At the DFT-r2SCAN level, Sc5Sn3 (space group No. 193) shows an a-axis CTE at 300 K of 10.1 ppm/K, a thermal expansion coefficient along the b axis at 300 K of 10.1 ppm/K and an αc(300 K) of 13.6 ppm/K. According to r2SCAN + SOC, electrons in Ba2HoTaO6 (space group I4/m) has a thermopower S with 1e+18 carriers/cm³ at 900 K of -738 uV/K, a thermopower S with 1e+19 carriers/cm³ at 900 K of -540 uV/K, a thermopower S with 1e+20 carriers/cm³ at 900 K of -344 uV/K and a thermopower S with 1e+21 carriers/cm³ at 900 K of -162 uV/K. At the HSE06 + SOC level, conduction electrons in Cu2InAlS4 (space group No. 121) shows a maximum S²σ/τ at 300 K of 1.9 ×10¹⁰ W/(m K² s), a maximum S²σ/τ at 600 K of 5.1 ×10¹⁰ W/(m K² s) and a maximum S²σ/τ at 900 K of 12 ×10¹⁰ W/(m K² s). According to r2SCAN + SOC, positive charge carriers (holes) in rock-salt barium telluride has a maximum PF/τ at 300 K with a Seebeck coefficient of at least 100 μV/K in magnitude of 6.7 ×10¹⁰ W/(m K² s) and a maximum PF/τ at 600 K with a Seebeck coefficient of at least 100 μV/K in magnitude of 26 ×10¹⁰ W/(m K² s). At the HSE06 + SOC level, positive charge carriers (holes) in Hf2Se3S3 (space group No. 6) shows a maximum S²σ/τ at 300 K of 6.8 ×10¹⁰ W/(m K² s), a maximum S²σ/τ at 600 K of 14 ×10¹⁰ W/(m K² s) and a maximum S²σ/τ at 900 K of 20 ×10¹⁰ W/(m K² s). According to r2SCAN+rVV10, Pt2SeS3 (space group No. 12) (at 600 K) has a phonon thermal conductivity in the a direction inside one 100 nm grain of 8.3 W/m·K, a lattice thermal conductivity along the b axis within a single 100 nm grain of 24 W/m·K and an intragranular κ_lat along the c axis (grain size 100 nm) of 18 W/m·K. At the r2SCAN + SOC level, holes in AsPO4 (space group Pnma) shows a thermopower S with 1e+18 carriers/cm³ at 900 K of 869 uV/K, a thermopower S with 1e+19 carriers/cm³ at 900 K of 671 uV/K, a thermopower S with 1e+20 carriers/cm³ at 900 K of 472 uV/K and a thermopower S with 1e+21 carriers/cm³ at 900 K of 275 uV/K. According to r2SCAN + SOC, positive charge carriers (holes) in Ba3Te2S (space group No. 164) has a maximum S²σ/τ at 300 K of 3.2 ×10¹⁰ W/(m K² s), a maximum S²σ/τ at 600 K of 13 ×10¹⁰ W/(m K² s) and a maximum S²σ/τ at 900 K of 24 ×10¹⁰ W/(m K² s). At the r2SCAN+U level, double perovskite Ca2CrSbO6 shows a pressure derivative of the highest mode frequency of 5.9 cm-1/GPa, a Grüneisen constant of the highest-frequency vibration of 1.40, a minimum mode Grüneisen parameter for frequencies at or above 50 cm-1 of 0.66 and a bulk modulus of 177 GPa. According to DFT-r2SCAN, sodium zinc orthosilicate (Na2ZnSiO4) (space group No. 7) (at 300 K) has a lattice thermal conductivity of 5.3 W/m·K, a lattice thermal conductivity κl in the absence of isotopic disorder of 5.3 W/m·K, a κL at 100 nm grain size of 3.3 W/m·K, a lattice thermal diffusivity αL of 2.1 mm²/s, an isochoric volumetric heat capacity of 2.47 MJ/(m³ K) and a heat-capacity-weighted anharmonic linewidth (% of frequency) of 2.6. According to r2SCAN+U and HSE06, MgNiAl4O8 (space group R3m) has a max. polar LO freq. of 847 cm^-1. At the r2SCAN + SOC level, PrBi2O4Br (space group No. 123) shows a Sa (undoped, 900 K) of -549 uV/K and an intrinsic Seebeck coefficient along the c axis at 900 K of -248 uV/K. At the r2SCAN+rVV10 level, ZnIn4P4S (space group No. 160) (at 600 K) shows a frequency ω at which the normalized cumulative κL of 100 nm grains reaches 50% of 56 cm^-1 and a frequency ω at which the normalized cumulative κL of 100 nm grains reaches 90% of 104 cm^-1. At the r2SCAN+U level, alpha-calcium chromite shows a Ca a-axis RMS displacement at 298 K of 0.084 Å, an RMS atomic displacement (Ca, b axis, 298 K) of 0.063 Å, a Ca c-axis RMS displacement at 298 K of 0.079 Å, a Cr a-axis RMS displacement at 298 K of 0.055 Å, an RMS atomic displacement (Cr, b axis, 298 K) of 0.061 Å and a Cr c-axis RMS displacement at 298 K of 0.053 Å. According to DFT-r2SCAN, LiGaGeO4 (space group No. 148) (at 300 K) has a cubic-to-harmonic force ratio in percent at classical thermal displacements of 16, a percentage share of four-phonon interactions in the scattering of heat-conducting phonons of 11 and a percent of lattice heat conduction due to interband phonon tunneling of 7. At the r2SCAN+rVV10 level, Sb4O5Br2 (space group P21/c) shows an E_form of -1.30 eV/atom. According to DFT-r2SCAN, palladseite (Pd17Se15) (at 600 K) has a frequency ω at which the normalized cumulative κL of 100 nm grains reaches 50% of 29 cm^-1 and a frequency ω at which the normalized cumulative κL of 100 nm grains reaches 90% of 111 cm^-1. According to r2SCAN+U and HSE06, Mn6O7F5 (space group No. 8) has an elastic tensor component C11 of 170 GPa, an elastic tensor component C12 of 56.6 GPa, an elastic tensor component C13 of 103 GPa, an elastic tensor component C22 of 449 GPa, an elastic tensor component C23 of 74.6 GPa and an elastic tensor component C33 of 207 GPa. According to DFT-r2SCAN, rock-salt indium arsenide (space group No. 225) has a root-mean-square displacement of In along one axis at 0 K of 0.044 Å and a root-mean-square displacement of As along one axis at 0 K of 0.051 Å. At the r2SCAN+U and HSE06 level, Ca2CrO3(PO4) (space group Cm) (remark: signs depend on the cell's orientation) shows a piezoelectric constant d11 of 3.9 pC/N, a piezoelectric constant d12 of -0.1 pC/N, a piezoelectric constant d13 of -2.0 pC/N, a piezoelectric constant d15 of -4.4 pC/N, a piezoelectric constant d24 of 26.0 pC/N and a piezoelectric constant d26 of -31.2 pC/N. At the HSE06 + SOC level, Cu2ZrTe3 (space group No. 12) shows an intrinsic conductivity per unit relaxation time (σ/τ) along the best-conducting principal axis at T = 300 K of 0.10 ×10¹⁸ per Ω m s, an intrinsic conductivity per unit relaxation time (σ/τ) along the best-conducting principal axis at T = 600 K of 1.6 ×10¹⁸ per Ω m s, an intrinsic conductivity per unit relaxation time (σ/τ) along the best-conducting principal axis at T = 900 K of 4.8 ×10¹⁸ per Ω m s, an intrinsic conductivity per relaxation time σ/τ at 300 K along the second most conductive axis of 0.022 ×10¹⁸ per Ω m s, an intrinsic conductivity per relaxation time σ/τ at 600 K along the second most conductive axis of 0.35 ×10¹⁸ per Ω m s and an intrinsic conductivity per relaxation time σ/τ at 900 K along the second most conductive axis of 1.1 ×10¹⁸ per Ω m s. At the DFT-r2SCAN level, BaAl2Ge2 (space group I4/mmm) shows a ρ (I ∥ a) at 300 K of 80 micro-ohm cm and a ρ (I ∥ c) at 300 K of 98 micro-ohm cm. According to r2SCAN + SOC, conduction electrons in cubic indium nitride (remark: The undoped crystal's own electrons and holes change the coefficient by 10 μV/K or more up to 10¹⁸ per cm³ at 300 K, up to 10¹⁹ at 600 K and up to 10¹⁹ at 900 K, and the second set's often at heavier doping and lower temperature too. Those values hang on the gap, and on giving electrons and holes the same relaxation time. r2SCAN can close a real gap. HSE06 gives these bands a gap of 0.48 eV) has a thermopower S with 1e+18 carriers/cm³ at 900 K of -48 uV/K and a thermopower S with 1e+19 carriers/cm³ at 900 K of -66 uV/K. At the r2SCAN+rVV10 level, Ge4Te3S (space group P2/c) (remark: has imaginary modes; without LO-TO splitting) shows an ω_max(Γ) of 257 cm^-1.